Calculated properties

Task: estimate the HSE06 ΔSCF on r²SCAN+rVV10 geometries result for a C atom (in C11H25HfN3; bonded to H, 2 C and Hf; one of 5 alike) of reacted HfCp(NMe2)3 (turned into C11H25HfN3 (with H2 from the slab, on O)) on (0001) face of low quartz (α-SiO₂), terminated by geminal silanols at 9.7 per nm² (surface coverage 0.70 nm⁻²) (remark: not checked against measurements; other products may be lower).
Answer: C 1s binding energy shift relative to C bonded to H, 2 C and Hf in gas-phase HfCp(NMe2)3 1.05 eV

Task: estimate the PBEsol ΔSCF on r²SCAN+rVV10 geometries result for a C atom (bonded to 3 H and Si; one of 3 alike) of intact adsorbed SiMe3(OMe) on bare Ru(0001) slab (surface coverage 0.99 nm⁻²) (remark: not checked against measurements; the hole is probably overscreened in this small cell; a charge-transfer final state, so the main line may lie higher).
Answer: core-level C 1s binding-energy shift (relative to C bonded to 3 H and Si in gaseous SiMe3(OMe), after adding the adsorbate-free surface's work function) 0.36 eV

Q: What does HSE06 ΔSCF on r²SCAN+rVV10 geometries give for a C atom (in CH3Al; bonded to 3 H and Al) of the adsorbed product of the step O-H* + O-AlMe2* → (O)2AlMe* + CH4 (earlier: AlMe3 monomer binds at O-H and loses Me as CH4) on hydroxylated α-Al₂O₃(0001) surface with 15.3 bridging OH groups per nm² (surface coverage 0.73 nm⁻²) (remark: not checked against measurements; the product may have lower forms)?
A: The C 1s XPS chemical shift vs. gas-phase Al(CH3)3 (its C bonded to 3 H and Al) is -1.32 eV.

Q: What does r²SCAN ΔSCF on r²SCAN+rVV10 geometries give for a C atom (in C6H15NSi; bonded to H, N and 2 C; one of 2 alike) of reacted SiH3(NiPr2) (split into C6H15NSi (on Co) and 2 × H (on Co)) on bare Co(0001) slab (surface coverage 1.19 nm⁻²) (remark: not checked against measurements; other products may be lower; the hole is probably overscreened in this small cell)?
A: The core-level C 1s binding-energy shift (relative to C bonded to H, N and 2 C in gaseous SiH3(NiPr2), after adding the adsorbate-free surface's work function) is -0.40 eV and the final-state (screening) part of the C 1s shift (relative to C bonded to H, N and 2 C in gaseous SiH3(NiPr2), after adding the adsorbate-free surface's work function) is -1.63 eV.

Task: estimate the PBEsol ΔSCF on r²SCAN+rVV10 geometries result for a C atom (in C2H5; bonded to 3 H and C; one of 2 alike) of reacted AlEt3 (split into C2H5Al (on Co and Si) and 2 × C2H5 (on Si)) on bare CoSi2(111), ending in a Si-Co-Si trilayer (coverage 0.91 per nm²) (remark: not checked against measurements; other products may be lower).
Answer: core-level C 1s binding-energy shift (relative to C bonded to 3 H and C in gaseous AlEt3, after adding the adsorbate-free surface's work function) -0.97 eV

Task: estimate the HSE06 ΔSCF on r²SCAN+rVV10 geometries result for a C atom (bonded to 2 C and O) of intact adsorbed hexafluoroacetylacetone (enol) on bare Si(100) slab with p(2×2) dimer buckling (surface coverage 0.85 nm⁻²) (remark: not checked against measurements; less sure, as electrons probably drifted into a level that the hole pulls down).
Answer: C 1s core-electron binding energy (CEBE) shift relative to C attached to O and 2 C in hexafluoroacetylacetone vapor, with heavy neighbors 1.23, 1.43 and 1.54 Å away -2.90 eV

Q: What does r²SCAN ΔSCF on r²SCAN+rVV10 geometries give for a C atom (bonded to 3 C, and to Ti of the surface) of intact adsorbed Pt(MeCp)Me3 on TiSi₂(001) (Strukturbericht C54, clean surface) (surface coverage 0.64 nm⁻²) (remark: not checked against measurements; the thin slab distorts; the surface is metastable, as it has a lower form; partly dissociated, with a bond stretched by over 18%; at best metastable, as a reacted form is lower)?
A: The core-level C 1s binding-energy shift (relative to C bonded to 3 C and Pt in gaseous Pt(MeCp)Me3, after adding the adsorbate-free surface's work function) is -2.44 eV, the initial-state part of the C 1s shift (relative to C bonded to 3 C and Pt in gaseous Pt(MeCp)Me3, after adding the adsorbate-free surface's work function) is 0.20 eV and the final-state (screening) part of the C 1s shift (relative to C bonded to 3 C and Pt in gaseous Pt(MeCp)Me3, after adding the adsorbate-free surface's work function) is -2.64 eV.

Task: estimate the PBEsol ΔSCF on r²SCAN+rVV10 geometries result for a C atom (in C9H15Pt; bonded to 3 H and Pt; C-Pt 2.04 Å; one of 2 alike) of the adsorbed product of the step Pt(MeCp)Me3 → C9H15Pt* + H* (Pt(MeCp)Me3 dissociates at a C-H bond of the ring's methyl) on bare Ir(111) slab (surface coverage 0.98 nm⁻²) (remark: not checked against measurements; the product may have lower forms; a charge-transfer final state, so the main line may lie higher).
Answer: C 1s BE shift (adsorbate-free surface WF added, ref. C bonded to 3 H and Pt in MeCpPtMe3 gas) 0.43 eV